Computed values

r2SCAN with HSE06's shift run on non-crystalline (ZnO)0.58(SnO2)0.31(MgO)0.11 (remark: a learned potential made the glass) finished: refractive index at 633 nm = 2.042
r2SCAN run on non-crystalline Si0.75Zr0.25O0.633N0.911 (remark: a learned potential made the glass) finished: static dielectric constant = 10.9
r2SCAN with HSE06's shift run on non-crystalline Ge50Sb11Te19Se20 (remark: a learned potential made the glass; this method failed a lab check: Tauc gap, between like materials) finished: calculated Tauc gap = 0.408 eV
a learned potential run on amorphous As34S37.6Se28.4 finished: density = 3.473 g/cm³, number density = 34.88 atoms/nm³, mean coordination = 2.338
r2SCAN run on a-Fe67B17P16 (remark: a learned potential made the glass) finished: density = 6.864 g/cm³, mean coordination = 11.4, mean bond length = 2.454 Å, formation energy = -0.0979 eV/atom
r2SCAN run on non-crystalline Mg0.39Si0.39Ta0.22O1.188N0.355 (remark: a learned potential made the glass) finished: formation energy = -2.466 eV/atom
r2SCAN with HSE06's shift run on non-crystalline (SnO2)0.781(SiO2)0.15(In2O3)0.07 (remark: a learned potential made the glass) finished: calculated Tauc gap = 2.52 eV, refractive index at 633 nm = 2.004
r2SCAN with HSE06's shift run on non-crystalline (Al2O3)0.488(MgO)0.272(P2O5)0.112(SiO2)0.128 (remark: a learned potential made the glass) finished: calculated Tauc gap = 5.90 eV, refractive index at 633 nm = 1.628